Task: estimate the r2SCAN meta-GGA result for SnZnZr6 [Pm-3, no. 200].
Answer: calculated band gap 0.00 eV

Q: What does HSE06 hybrid DFT give for NdTl3Sb2Se6 [C2/m, no. 12] (remark: 4f levels left out)?
A: The calculated band gap is 1.14 eV.

Q: What does HSE06 hybrid DFT give for Cs8O3Br2 [C2/m, no. 12]?
A: The calculated band gap is 2.17 eV.

Q: What does r2SCAN meta-GGA give for Ni4Y3 [Immm, no. 71]?
A: The calculated band gap is 0.00 eV.

Task: estimate the HSE06 hybrid DFT result for AuPd2ZnO6 [Cmmm, no. 65].
Answer: calculated band gap 0.00 eV

Task: estimate the HSE06 hybrid DFT result for ScLaO2Se [Cmcm, no. 63].
Answer: calculated band gap 3.07 eV

Q: What does r2SCAN meta-GGA give for Rh5Y2Sb3 [Cmc21, no. 36]?
A: The calculated band gap is 0.00 eV.

Task: estimate the HSE06 hybrid DFT result for LiKRbAs [R3m, no. 160].
Answer: calculated band gap 0.79 eV

Task: estimate the r2SCAN meta-GGA result for Co12Fe5La2 [R-3m, no. 166].
Answer: calculated band gap 0.00 eV

Task: estimate the HSE06 hybrid DFT result for Ga2InN3 [Cc, no. 9].
Answer: calculated band gap 1.92 eV

Task: estimate the r2SCAN+U result for BaNiSe2O6 [C2/c, no. 15].
Answer: calculated band gap 2.43 eV

Task: estimate the r2SCAN meta-GGA result for Y4O [Pm-3m, no. 221].
Answer: calculated band gap 0.00 eV

Q: What does HSE06 hybrid DFT give for FeSrF5 [P21/c, no. 14]?
A: The calculated band gap is 5.10 eV.

Q: What does HSE06 hybrid DFT give for Na3CoN6O12 [R-3, no. 148]?
A: The calculated band gap is 4.21 eV.

Task: estimate the r2SCAN+rVV10 result for RuTlO4Cl [C2/m, no. 12].
Answer: calculated band gap 0.74 eV

Q: What does HSE06 hybrid DFT give for PaPdLiTe3 [P21/m, no. 11]?
A: The calculated band gap is 0.58 eV.